First-principles data

| Compound | Symmetry | System | Theory | Remark | Result |
|---|---|---|---|---|---|
| LaPdNiZn | R3m | - | DFT-LDA | - | density of states within about 0.2 eV of the Fermi energy 0.470 states/eV per atom; ⟨v<sub>F</sub>⟩ 4.526 10⁵ m/s |
| MgPt<sub>6</sub>Si | P4/mmm, No. 123 | - | OFR2 | - | density of states within about 0.2 eV of the Fermi energy 0.622 states/eV per atom |
| TaPt3 | P4/mmm | - | optB88-vdW | - | density of states within about 0.2 eV of the Fermi energy 0.804 states/eV per atom; ⟨v<sub>F</sub>⟩ 5.308 10⁵ m/s |
| CrIr<sub>5</sub> | Cmmm, No. 65 | - | HSE06 hybrid DFT | - | density of states within about 0.2 eV of the Fermi energy 0.583 states/eV per atom; spin polarization near the Fermi level 25.33 %; max. atomic spin moment m<sub>s</sub> 2.977 μB |
| Rh2In2Sn | P-3m1 | +3% biaxial strain in the (0001) plane, other dimensions held | mBEEF | - | density of states within about 0.2 eV of the Fermi energy 0.468 states/eV per atom; strain energy E<sub>s</sub> 31.05 meV per atom; average in-plane stress (σ<sub>xx</sub> + σ<sub>yy</sub>)/2 (tensile > 0) 8.582 GPa |
| AlCaGa<sub>3</sub> | I4mm, No. 107 | at 2 GPa | TASK | - | density of states within about 0.2 eV of the Fermi energy 0.159 states/eV per atom |
| InPd<sub>2</sub>Sr | R-3m, No. 166 | - | DFT-LDA | - | density of states within about 0.2 eV of the Fermi energy 0.479 states/eV per atom; ⟨v<sub>F</sub>⟩ 6.806 10⁵ m/s |
| A15 AuNb<sub>3</sub> | - | +1% biaxial strain in the (110) plane, other dimensions held | vdW-DF3-opt2 | - | density of states within about 0.2 eV of the Fermi energy 1.456 states/eV per atom; strain energy E<sub>s</sub> 4.478 meV per atom; average in-plane stress (σ<sub>xx</sub> + σ<sub>yy</sub>)/2 (tensile > 0) 4.038 GPa |
| F<sub>6</sub>PtRb | R-3m, No. 166 | - | r2SCAN+D3(BJ)+SOC | doubtful: the average over energy may be far from the value at the Fermi level itself, and can even change the other way | density of states within about 0.2 eV of the Fermi energy 0.701 states/eV per atom |
| CrGa<sub>2</sub>S<sub>4</sub> | P-3m1, No. 164 | +1.5% biaxial strain in the (0001) plane | rVV10 | - | density of states within about 0.2 eV of the Fermi energy 0.558 states/eV per atom; spin polarization near the Fermi level 51.79 %; max. atomic spin moment m<sub>s</sub> 3.209 μB; strain energy E<sub>s</sub> 2.770 meV per atom; average in-plane stress (σ<sub>xx</sub> + σ<sub>yy</sub>)/2 (tensile > 0) 1.412 GPa |
| AuBa | P6<sub>3</sub>/mmc, No. 194 | - | HSE06 hybrid DFT | - | density of states within about 0.2 eV of the Fermi energy 0.495 states/eV per atom; ⟨v<sub>F</sub>⟩ 4.773 10⁵ m/s |
| GeLuTe | P4/nmm, No. 129 | - | DFT-LDA | - | density of states within about 0.2 eV of the Fermi energy 0.473 states/eV per atom |
| CaO<sub>6</sub>Rh<sub>2</sub> | P-31m, No. 162 | - | HSE06 hybrid DFT | - | density of states within about 0.2 eV of the Fermi energy 0.335 states/eV per atom; spin polarization near the Fermi level -100 %; max. atomic spin moment m<sub>s</sub> 0.865 μB |
| Ge<sub>2</sub>LaPdSi | I4mm, No. 107 | +1% biaxial strain in the (100) plane | OFR2 | - | density of states within about 0.2 eV of the Fermi energy 0.255 states/eV per atom; average in-plane stress (σ<sub>xx</sub> + σ<sub>yy</sub>)/2 (tensile > 0) 1.036 GPa |
| IrMo<sub>2</sub>Rh | P4/mmm, No. 123 | - | r2SCAN-L | - | density of states within about 0.2 eV of the Fermi energy 0.551 states/eV per atom; ⟨v<sub>F</sub>⟩ 6.653 10⁵ m/s |
| MgNi<sub>2</sub>Zr | Fm-3m, No. 225 | +2.25% shear strain between [001] and [110] | r2SCAN+rVV10 | - | density of states within about 0.2 eV of the Fermi energy 0.684 states/eV per atom; ⟨v<sub>F</sub>⟩ 4.805 10⁵ m/s; strain energy E<sub>s</sub> 1.669 meV per atom; shear stress σ<sub>s</sub> 1.554 GPa |